{"formula": "NaLiH8N6C6O8", "sg": "P1, triclinic", "xc": "RPBE+D3", "remark": "doubtful: it includes the strain energy of another functional's geometry", "enthalpy of mixing ΔH_mix from the P-1 end members NaH4N3C3O4 and LiH4N3C3O4 [meV atom⁻¹]": 2.679}